{"formula": "Si: the Si(001) surface with 1 Cl and 2 Ge added, structure c32b8b", "xc": "r2SCAN meta-GGA", "energy difference ΔE with respect to the starting configuration [eV]": -1.19}